* amorphous InGaZnO$_{4}$ cooled from the melt at 3 K/ps, O atom (bonded to 2 In and 1 Ga; 3.21 Å from the defect) at interstitial H (charge -1; as a hydroxyl; nearest metals Ga at 2.5 Å, Zn at 2.5 Å, In at 2.6 Å, In at 2.6 Å and Zn at 3.3 Å): LAK on r²SCAN geometries (remark: such values missed their lab check; a learned potential made the glass; it may ionize in a larger cell; metals trap two of the electrons, and in HSE06 such forms are almost never as stable as charge +1) C_Q (e²qQ/h) of ¹⁷O 3.97 MHz